zirconium cobalt hydride in Cmcm, no. 63, (100) slab, film 7.1 angstroms in thickness; DFT (PBE); vertical distance between the film's topmost and bottommost nuclei: 5.791 Å; shortest interatomic distance: 1.605 Å